First-principles data

diffusion of the interstitial B along the Σ5 (310)[001] symmetric tilt grain boundary in fluorite NiSi2 by RPBE (remark: not checked against measurements; a path might leave an antisite behind) → migration barrier (along [1-30]) 1.84 eV
one additional O atom incorporated in an amorphous Ti35Si22N43 matrix, single model, transition state limiting the easiest long-range path, neighbours Si (1.84 Å), Si (1.85 Å), Ti (2.09 Å), ZPE not included by RPBE on rescaled r2SCAN geometries (remark: not checked against measurements; a most stable site has a host atom moved to another place, and a lower one may have been missed; for H in metallic glasses such barriers are mostly above the measured ones; a learned potential made the glass) → activation energy of diffusion 2.56 eV
hydroxylated (0001)-oriented α-Al2O3 slab with 5.1 singly coordinated and 5.1 bridging OH groups per nm², N atom (bonded to 2 C, and to Al of the surface) of intact adsorbed pyridine, θ = 0.73 nm⁻² by PBEsol ΔSCF on r2SCAN+rVV10 geometries (remark: a bond of the surface opens) → core-level N 1s binding energy (from the vacuum level of the adsorbate-free surface, calibrated to one measured line) 406.22 eV
β-Si3N4(0001) with 6.0 NH2 and 6.0 NH per nm², band of the symmetric stretch of H bonded to two B (one mode per cell) at the reacting site after the step N-H* + B2H6 → N-B2H5* + H2, 1.5 nm² cell by r2SCAN+rVV10 (remark: such values missed their lab check in r2SCAN+rVV10; the product may have lower forms) → harmonic wavenumber 2007 cm-1, harmonic wavenumber with D in place of H 1454 cm-1
TaF5 on Al-terminated Al3Ta(110) with a preadsorbed C2H5 density of 5.0 × 10¹⁴ cm⁻², surface cell area 1.4 nm² by optB88-vdW//rev-vdW-DF2 (remark: a rough estimate, and no saddle; the path's top lies elsewhere) → energy to press the molecule through the layer, relative to the gas 0.60 eV
the gas-phase ligand exchange RuOF4 + Al(C2H5)3 → RuO(C2H5)F3 + Al(C2H5)2F by PW6B95-D3(BJ)//ωB97X-D3(BJ) (remark: not checked against measurements) → reaction enthalpy at 298 K -270.5 kJ/mol
dissociation of CO2* into CO* and O* on the Si-terminated (112) surface of tetragonal MoSi2 precovered with 7.3 O atoms/nm², surface cell area 1.24 nm² by optB88-vdW//rev-vdW-DF2 (remark: the same calculation in rev-vdW-DF2 missed its lab check on clean surfaces' barriers; the layer has a lower arrangement that the search missed; the surface itself rearranges; counts from the reactant's rearranged layer; the top may be too high, as its layer is in a higher form than the reactant's; may include a further rebuilding of the surface; any barrier to entering the layer is left out; only an estimate, as no saddle converged) → energy of the transition state relative to the gas-phase reactant -0.01 eV
2H-phase MoTe2 (P63/mmc) with 6.25% substitution of F for Te (dopant density 1.6×10²¹ cm⁻³), bulk, supercell with neutral dopants, fixed undoped r2SCAN+rVV10 lattice, Wyckoff site symmetry 3m, spin-orbit coupling omitted by r2SCAN on r2SCAN+rVV10 geometries (remark: not checked against measurements; another form is close in energy, and other methods may prefer it) → theoretical mean energy of the majority-spin impurity band in the gap (above the valence band edge) 0.52 eV, theoretical bottom of the majority-spin impurity band in the gap (above the valence band edge) 0.09 eV, theoretical top of the majority-spin impurity band in the gap (above the valence band edge) 0.97 eV, filling of the majority-spin impurity band in the gap 42 %, share on F of the majority-spin impurity band in the gap 1 %, share on F's neighbors of the majority-spin impurity band in the gap 70 %
amorphous In-Zn oxide (In:Zn = 1:3), In atom (bonded to 5 O; 3.58 Å from the defect) at interstitial H (charge +1; as a hydroxyl; nearest metals Zn at 2.3 Å, Zn at 2.4 Å, In at 2.7 Å, Zn at 2.9 Å and Zn at 3.2 Å) by LAK on r2SCAN geometries (remark: such values missed their lab check, which had only other elements; a learned potential made the glass; includes a lasting rearrangement of the glass) → quadrupole coupling C_Q of ¹¹⁵In 62 MHz
amorphous In-Ga-Zn oxide (In:Ga:Zn = 2:3:1), H atom (of a hydroxyl; nearest O at 1.008 and 1.54 Å; its O has Ga at 2.03 Å (which has 6 O), Zn at 2.12 Å (5 O), In at 2.20 Å (6 O)) at interstitial H (charge -1; as a hydroxyl; nearest metals Zn at 2.3 Å, Zn at 2.4 Å, In at 2.6 Å, Ga at 2.6 Å and Ga at 2.7 Å) by LAK on r2SCAN geometries (remark: such values missed their lab check, which had only other elements; a learned potential made the glass; metals trap two of the electrons, and in HSE06 such forms are almost never as stable as charge +1; includes a lasting rearrangement of the glass) → quadrupole coupling C_Q of ²H 0.165 MHz, field-gradient asymmetry η 0.07
pristine In0.5Ga0.5As(110), etch step *AsH + HBr(g) → Br (on 1 In) + *AsH-H (HBr splitting its H-Br bond; once the site has reacted with 1 HBr), 1.46 nm² surface cell by rev-vdW-DF2//r2SCAN+rVV10 (remark: not checked against measurements; a barrierless path may exist; a lower path may exist; the alloy is an ordered stand-in) → activation barrier (from the adsorbed state) 0.73 eV, transition-state energy (relative to the separated reactants) 0.07 eV, reverse barrier 0.57 eV
interfacial diffusion of Mg at the Ir(111)/α-quartz SiO2(0001) coincidence interface with O termination, 13:4 supercell match, relative rotation 13.9°, with the strain (-0.4% and -0.4%) applied to SiO2 by r2SCAN (remark: this method missed its lab check; an idealized interface; may depend on the cell's width; metastable, as the host can rebuild around the defect; the defect probably lies lower away from the interface) → segregation energy from its most stable site in bulk Ir (negative if bound) -3.13 eV
Mo interstitial within a freestanding 2H-WS2 monolayer by HSE06 (remark: a charge is only barely stable) → most stable charge with Fermi level in mid gap 0.00 e, highest stable charge 1 e, lowest stable charge -1 e
bare θ-TaN(0001), ending in Ta, N atom (in C4H12NSi; bonded to 2 C and Si, and to Ta of the surface) of reacted SiMe2(NMe2)2 (split into C4H12NSi (on Ta) and C2H6N (on Ta)), θ = 1.12 nm⁻² by r2SCAN ΔSCF on r2SCAN+rVV10 geometries (remark: its lab check passed, but had no case like this; the surface is metastable, as it has a lower form; other products may be lower) → core-level N 1s binding energy (from the Fermi level, calibrated to one measured line) 399.04 eV, core-level N 1s binding-energy shift (relative to the substrate's own line) 1.14 eV, initial-state part of the N 1s shift (relative to the substrate's own line) 0.36 eV, final-state (screening) part of the N 1s shift (relative to the substrate's own line) 0.78 eV
Si2H6(ads) → SiH3SiH2(ads) + H(ads) on Ru(0001) at a Cl precoverage of 5.9 nm⁻², surface cell area 1.02 nm² by harmonic transition-state theory on r2SCAN+rVV10//rev-vdW-DF2 (remark: the same calculation in rev-vdW-DF2 missed its lab check on clean surfaces' barriers) → log10 of the reaction probability per collision from the gas (300 °C, if the layer doesn't block it) 0.0
zinc-blende ZnSe [F-43m], vacancy of Zn next to interstitial H, charge -1, C3v symmetry by PBEsol at r2SCAN's lattice → bond length H-Se (at the defect, 64-site cell, one k-point) 1.506 Å